Calculated properties

K₄Li₃Be₃(BF₄)F₁₂ (P1, no. 1) | DFT (PBEsol) | energy of formation: -3.1 eV/atom